First-principles data

With r2SCAN+rVV10, we obtain for Sr5Bi2Se2S6 [P-3m1] a net magnetic moment μ of 0.00 μB/atom.

Calculations on CoGeAs [P21/c] with PBEsol+DMFT at 600 K with a fixed double counting, paramagnetic yield a calculated paramagnetic-phase band gap from dynamical mean-field theory of 0.0 eV, a DMFT mass enhancement of 1.42, an electronic specific heat coefficient γ per formula unit from dynamical mean-field theory of 5.3 mJ/(mol K²), a DMFT instantaneous local magnetic moment of 1.375 μB and a DMFT local moment m_loc on long timescales of 0.19 μB.

Calculations on LaMnSi [P4/nmm] with PBEsol+DMFT at 600 K with a fixed double counting yield a magnetic-ion contribution to the states at the poorer edge of the DMFT gap (0 if there is no gap or a wide band sets it) of 0.00 % and a DMFT average long-lived local moment per Mn atom of 3.19 μB.

With r2SCAN, we obtain for a (10-10)-oriented surface of Nb3O [R-3c] a surface energy per unit area of 2.11 J m-2.

Calculations on SrY2F8 [C2/m] with G0W0 with spin-orbit coupling yield a calculated band-gap energy of 11.52 eV.

Calculations on HfZn [Pm-3m] with ab initio molecular dynamics (r2SCAN, at a learned potential's melting point) yield an AIMD crystal volume at the calculated melting temperature of 18.43 A^3/atom.

With r2SCAN+rVV10, we obtain for InAlBi2 [I-42d] a density of 6.70 g/cm^3, a signed distance to the hull of all other phases (positive above) of 13 meV per atom, a cohesive energy of 2.88 eV atom⁻¹ and a density of states at the Fermi energy of 0.00 per eV per atom.

With r2SCAN+rVV10, we obtain for In2TeS2 [R3m] a net magnetic moment μ of 0.00 μB/atom.

With r2SCAN, we obtain for LiCdCl3 [C2/m] a ΔEf of -1.63 eV atom⁻¹.

Calculations on a (111)-oriented surface of Ho2GaSi [P21/m] with r2SCAN yield a WF of 3.72 eV.

In experiments on K2LiBO3 (C2), the density is 2.5 g/cm³ (single crystal, calculated from the measured cell, X-ray diffraction). With r2SCAN, we obtain for K2LiBO3 [C2] a density of 2.53 g/cm^3, a signed distance to the hull of all other phases (positive above) of -13 meV per atom and a cohesive energy of 4.80 eV atom⁻¹.

Calculations on SnNb2O6 [C2/c] with r2SCAN yield a density of 5.67 g/cm^3, a signed distance to the hull of all other phases (positive above) of -29 meV per atom and a cohesive energy of 6.27 eV atom⁻¹.